Simulation summary

Within DFT (PBEsol), CaPd5 (space group P6/mmm) is found to have a DOS within ~0.2 eV of EF of 0.859 states/eV per atom, a polycrystalline shear modulus in the Voigt-Reuss-Hill approximation of 60.93 GPa, a Young's modulus E in the Hill approximation of 159.3 GPa, an elastic tensor component C11 of 206.2 GPa, an elastic tensor component C12 of 94.47 GPa and an elastic tensor component C13 of 94.35 GPa.
AgInOSe (space group I212121) was studied in DFT (PBE) (remark: doubtful), where its DOS within ~0.2 eV of EF equals 0.047 states/eV per atom.
monoclinic SnCdSSe (space group No. 6) (fixed SnGeSSe cell) was studied in rev-vdW-DF2, where its DOS within ~0.2 eV of EF equals 0.074 states/eV per atom.
Within DFT (PBE), tetragonal Hf2AgCd (space group No. 99) (+1.5% (001) biaxial strain) is found to have a DOS within ~0.2 eV of EF of 0.324 states/eV per atom, a ⟨vF⟩ of 5.322 10⁵ m/s, an elastic strain energy of 2.254 meV atom⁻¹ and a mean biaxial stress (tension positive) of 1.244 GPa.
Within optB88-vdW, tetragonal Pb2HfNbO6 (space group No. 107) (pressure: 5 GPa) (remark: doubtful) is found to have a DOS within ~0.2 eV of EF of 0.418 states/eV per atom.
orthorhombic FeCo2Ni (space group No. 25) was studied in RPBE, where its DOS within ~0.2 eV of EF equals 0.832 states/eV per atom, its ⟨vF⟩ equals 3.157 10⁵ m/s, its spin polarization near the Fermi level equals -64.96 % and its highest spin magnetic moment among all atomic sites equals 2.658 Bohr magnetons.
Within SCAN, monoclinic Fe2CoNi (space group No. 10) is found to have a DOS within ~0.2 eV of EF of 0.712 states/eV per atom, a ⟨vF⟩ of 3.648 10⁵ m/s, a spin polarization near the Fermi level of -63.35 % and a highest spin magnetic moment among all atomic sites of 2.757 Bohr magnetons.
Within DFT-LDA, VZn3 (space group Pm-3m) is found to have a DOS within ~0.2 eV of EF of 0.501 states/eV per atom and a ⟨vF⟩ of 3.570 10⁵ m/s.